Crystal, Space group, Method, Result
NaS3Tl, Cm, r2SCAN+rVV10, electron density of states mass 0.70 m_e; effective density of conduction states at 300 K 1.5e+19 per cm³; distance to the next conduction band 1.86 eV; hole mass 2.3 m_e; hole density of states mass 3.8 m_e; effective density of valence states at 300 K 1.9e+20 per cm³
C3H4BrCdN3S, P21/c, r2SCAN+rVV10, electron density of states mass 2.5 m_e; effective density of conduction states at 300 K 9.7e+19 per cm³; distance to the next conduction band 0.13 eV; hole mass 2.9 m_e; hole density of states mass 5.4 m_e; effective density of valence states at 300 K 3.1e+20 per cm³
AgLaSr2Te4, P2/m, r2SCAN+rVV10, electron density of states mass 0.76 m_e; effective density of conduction states at 300 K 1.7e+19 per cm³; distance to the next conduction band 1.17 eV; hole mass 0.59 m_e; hole density of states mass 1.0 m_e; effective density of valence states at 300 K 2.6e+19 per cm³
O3Rb3Ru, Cmcm, r²SCAN, electron density of states mass 14 m_e; effective density of conduction states at 300 K 1.3e+21 per cm³; distance to the next conduction band of its spin 0.14 eV; hole mass 23 m_e; hole density of states mass 13 m_e; effective density of valence states at 300 K 1.2e+21 per cm³
Ba2BiAt, R-3m, r2SCAN+rVV10, electron density of states mass 0.98 m_e; effective density of conduction states at 300 K 2.4e+19 per cm³; distance to the next conduction band 1.46 eV; hole mass 1.9 m_e; hole density of states mass 3.9 m_e; effective density of valence states at 300 K 1.9e+20 per cm³
N2Rb2Se, C2/c, r2SCAN+rVV10, electron density of states mass 2.9 m_e; effective density of conduction states at 300 K 1.2e+20 per cm³; distance to the next conduction band 0.00 eV; hole mass 2.5 m_e; hole density of states mass 5.9 m_e; effective density of valence states at 300 K 3.6e+20 per cm³
Bi2Mg2Pb, P-3m1, r2SCAN+rVV10, electron density of states mass 0.15 m_e; effective density of conduction states at 300 K 1.4e+18 per cm³; distance to the next conduction band 0.81 eV; hole mass 0.33 m_e; hole density of states mass 0.96 m_e; effective density of valence states at 300 K 2.3e+19 per cm³
TlAlVF6, Imma, r2SCAN+U, electron density of states mass 4.0 m_e; effective density of conduction states at 300 K 2e+20 per cm³; distance to the next conduction band of its spin 0.23 eV; hole density of states mass 39 m_e; effective density of valence states at 300 K 6.1e+21 per cm³; distance to the next valence band of its spin 0.03 eV